Computed values

diffusion of the pair of substitutional Zn and a vacancy on Al sites along the Σ5 (310)[001] symmetric tilt grain boundary in L12 Al3Sc
functional: r²SCAN
remark: not checked against measurements
E_segr vs the same defect in bulk Al3Sc (<0 = bound): -1.38 eV